Simulation summary

rVV10 predicts that C₁₂H₄F₄Cl₂Se₂ (P1̄) (remark: doubtful) has a CBM effective mass of 6.14 mₑ.